ωB97M-V/SMD//B3LYP-D4 run on aqueous cleavage of the Si-N bond of Si(OH)3-NHSiH3 (a cluster model of silicon nitride) by water (helped by acetic acid), extra explicit waters: 3, etchant: 1 M, mechanism: associative (remark: this method missed its lab check) finished: Gibbs energy of the reactant complex relative to the separated reactants (25 °C) = 10.8 kJ/mol, Gibbs energy of the first transition state relative to the separated reactants (Si-O forms, 25 °C) = 46.8 kJ/mol, Gibbs energy of the first intermediate relative to the separated reactants (adduct, 25 °C) = 28.2 kJ/mol, Gibbs energy of the second intermediate relative to the separated reactants (adduct, 25 °C) = 20.4 kJ/mol, Gibbs energy of the third transition state relative to the separated reactants (Si-N breaks, 25 °C) = 24.1 kJ/mol, Gibbs energy of the product complex relative to the separated reactants (25 °C) = -23.5 kJ/mol